Task: estimate the DFT-r2SCAN result for YCo2RuC (P4/mmm).
Answer: 4d-projected electron count per Y site in the occupied bands 2.2, normalized first moment of the occupied Y 4d projected density of states about EF -2.88 eV, 3d-projected electron count per Co site in the occupied bands 7.8, normalized first moment of the occupied Co 3d projected density of states about EF -2.27 eV, 4d-projected electron count per Ru site in the occupied bands 7.2 and normalized first moment of the occupied Ru 4d projected density of states about EF -2.76 eV

Task: estimate the DFT-r2SCAN result for CoAl2S4 (Fd-3m).
Answer: 3d-projected electron count per Co site in the occupied bands 7.4, occupied Co 3d band center relative to the valence band maximum -2.38 eV, 3p-projected electron count per Al site in the occupied bands 1.7, 3p-projected electron count per S site in the occupied bands 4.8 and occupied S 3p band center relative to the valence band maximum -3.04 eV